compound	symmetry	method	result
SnTa3(PO4)6	R3	r2SCAN meta-GGA	3p orbital population per P atom (occupied states) 1.0; band center ε_3p − E$_{VBM}$ of occupied P states -9.43 eV; 2p orbital population per O atom (occupied states) 4.7; band center ε_2p − E$_{VBM}$ of occupied O states -6.94 eV
MgHfAu$_{2}$	Fm$\bar{3}$m	r2SCAN meta-GGA	5d orbital population per Hf atom (occupied states) 3.4; band center ε_5d − E$_{F}$ of occupied Hf states -2.77 eV; 5d orbital population per Au atom (occupied states) 9.6; band center ε_5d − E$_{F}$ of occupied Au states -5.32 eV
Ba3AsAt2	C2/m	r²SCAN+rVV10	6p orbital population per At atom (occupied states) 5.7; band center ε_6p − E$_{F}$ of occupied At states -5.20 eV
Pt$_{6}$In$_{2}$H	Fm$\bar{3}$m	r2SCAN meta-GGA	5d orbital population per Pt atom (occupied states) 9.0; band center ε_5d − E$_{F}$ of occupied Pt states -3.14 eV; 5s orbital population per In atom (occupied states) 1.2; band center ε_5s − E$_{F}$ of occupied In states -6.30 eV; 5p orbital population per In atom (occupied states) 2.0; band center ε_5p − E$_{F}$ of occupied In states -4.65 eV
Sr$_{2}$InSn	P2$_{1}$/m	r2SCAN meta-GGA	5p orbital population per Sn atom (occupied states) 3.6; band center ε_5p − E$_{F}$ of occupied Sn states -1.54 eV
RhIr$_{2}$Ga$_{3}$	P4/mmm	r2SCAN meta-GGA	4d orbital population per Rh atom (occupied states) 8.4; band center ε_4d − E$_{F}$ of occupied Rh states -3.32 eV; 5d orbital population per Ir atom (occupied states) 8.1; band center ε_5d − E$_{F}$ of occupied Ir states -3.72 eV; 4s orbital population per Ga atom (occupied states) 1.0; band center ε_4s − E$_{F}$ of occupied Ga states -8.65 eV
BaAgP	I41md	r²SCAN+rVV10	5p orbital population per Ba atom (occupied states) 6.0; band center ε_5p − E$_{VBM}$ of occupied Ba states -13.30 eV; 4d orbital population per Ag atom (occupied states) 9.8; band center ε_4d − E$_{VBM}$ of occupied Ag states -4.87 eV; 3p orbital population per P atom (occupied states) 4.6; band center ε_3p − E$_{VBM}$ of occupied P states -1.94 eV
LiLuPdSi	F$\bar{4}$3m	r2SCAN meta-GGA	3p orbital population per Si atom (occupied states) 3.3; band center ε_3p − E$_{VBM}$ of occupied Si states -2.91 eV
C$_{8}$H$_{12}$N$_{2}$O$_{3}$	P$\bar{1}$	r²SCAN+rVV10	2p orbital population per N atom (occupied states) 3.1; band center ε_2p − E$_{VBM}$ of occupied N states -6.51 eV
Pd$_{4}$BBi	C2/c	r2SCAN meta-GGA	6p orbital population per Bi atom (occupied states) 3.0; band center ε_6p − E$_{F}$ of occupied Bi states -3.94 eV
Ba$_{2}$Pd$_{3}$InSn$_{4}$	P$\bar{4}$m2	r2SCAN meta-GGA	5p orbital population per In atom (occupied states) 2.2; band center ε_5p − E$_{F}$ of occupied In states -3.49 eV; 5s orbital population per Sn atom (occupied states) 1.5; band center ε_5s − E$_{F}$ of occupied Sn states -7.30 eV; 5p orbital population per Sn atom (occupied states) 3.0; band center ε_5p − E$_{F}$ of occupied Sn states -2.53 eV
NiGa$_{2}$CrO$_{6}$	C2/c	r²SCAN+U	3d orbital population per Cr atom (occupied states) 3.9; band center ε_3d − E$_{F}$ of occupied Cr states -3.19 eV; 2p orbital population per O atom (occupied states) 5.0; band center ε_2p − E$_{F}$ of occupied O states -3.44 eV
ZrNi$_{5}$Sb	P4/mmm	r2SCAN meta-GGA	5p orbital population per Sb atom (occupied states) 3.7; band center ε_5p − E$_{F}$ of occupied Sb states -4.41 eV
Ca$_{2}$Zn$_{4}$SnGe$_{3}$	P$\bar{4}$m2	r2SCAN meta-GGA	3d orbital population per Zn atom (occupied states) 10; band center ε_3d − E$_{F}$ of occupied Zn states -8.09 eV; 5s orbital population per Sn atom (occupied states) 1.6; band center ε_5s − E$_{F}$ of occupied Sn states -7.76 eV; 5p orbital population per Sn atom (occupied states) 3.4; band center ε_5p − E$_{F}$ of occupied Sn states -3.66 eV
YRuIn$_{3}$	Pm$\bar{3}$m	r2SCAN meta-GGA	5p orbital population per In atom (occupied states) 2.0; band center ε_5p − E$_{F}$ of occupied In states -3.06 eV
bobjonesite (VO(SO$_{4}$)·3H$_{2}$O)	-	r²SCAN+U+rVV10	3d orbital population per V atom (occupied states) 3.0; band center ε_3d − E$_{VBM}$ of occupied V states -2.89 eV; 1s orbital population per H atom (occupied states) 0.4; band center ε_1s − E$_{VBM}$ of occupied H states -8.22 eV; 3p orbital population per S atom (occupied states) 1.2; band center ε_3p − E$_{VBM}$ of occupied S states -7.44 eV
FrKNaSb	P$\bar{3}$m1	r²SCAN+rVV10	3p orbital population per K atom (occupied states) 6.0; band center ε_3p − E$_{VBM}$ of occupied K states -14.60 eV; 5s orbital population per Sb atom (occupied states) 1.8; band center ε_5s − E$_{VBM}$ of occupied Sb states -7.24 eV; 5p orbital population per Sb atom (occupied states) 4.7; band center ε_5p − E$_{VBM}$ of occupied Sb states -0.44 eV
Ca4MgZn2	R-3m	r2SCAN meta-GGA	3d orbital population per Zn atom (occupied states) 10; band center ε_3d − E$_{F}$ of occupied Zn states -7.11 eV
Pd$_{12}$In$_{3}$Sn	P4/mmm	r2SCAN meta-GGA	5s orbital population per Sn atom (occupied states) 1.4; band center ε_5s − E$_{F}$ of occupied Sn states -7.58 eV; 5p orbital population per Sn atom (occupied states) 2.3; band center ε_5p − E$_{F}$ of occupied Sn states -4.20 eV
SrZnSi	P6$_{3}$/mmc	r2SCAN meta-GGA	3d orbital population per Zn atom (occupied states) 10; band center ε_3d − E$_{F}$ of occupied Zn states -7.47 eV; 3p orbital population per Si atom (occupied states) 4.2; band center ε_3p − E$_{F}$ of occupied Si states -1.97 eV
Mg$_{3}$Zn$_{2}$In	P4/mmm	r2SCAN meta-GGA	3d orbital population per Zn atom (occupied states) 10; band center ε_3d − E$_{F}$ of occupied Zn states -7.73 eV; 5s orbital population per In atom (occupied states) 1.5; band center ε_5s − E$_{F}$ of occupied In states -5.49 eV; 5p orbital population per In atom (occupied states) 2.9; band center ε_5p − E$_{F}$ of occupied In states -3.10 eV
Hf$_{3}$CP	Cmcm	r2SCAN meta-GGA	5d orbital population per Hf atom (occupied states) 3.0; band center ε_5d − E$_{F}$ of occupied Hf states -2.73 eV; 2p orbital population per C atom (occupied states) 3.3; band center ε_2p − E$_{F}$ of occupied C states -3.50 eV; 3p orbital population per P atom (occupied states) 3.7; band center ε_3p − E$_{F}$ of occupied P states -4.27 eV
WMo$_{2}$Te$_{2}$Se$_{2}$S$_{2}$	P3m1	r²SCAN+rVV10	5d orbital population per W atom (occupied states) 4.8; band center ε_5d − E$_{F}$ of occupied W states -4.37 eV; 4d orbital population per Mo atom (occupied states) 5.4; band center ε_4d − E$_{F}$ of occupied Mo states -2.97 eV; 5s orbital population per Te atom (occupied states) 1.8; band center ε_5s − E$_{F}$ of occupied Te states -11.54 eV
Cs2AgInCl6 double perovskite	Fm-3m	r²SCAN+rVV10	5p orbital population per In atom (occupied states) 1.4; 3p orbital population per Cl atom (occupied states) 5.6; band center ε_3p − E$_{VBM}$ of occupied Cl states -2.25 eV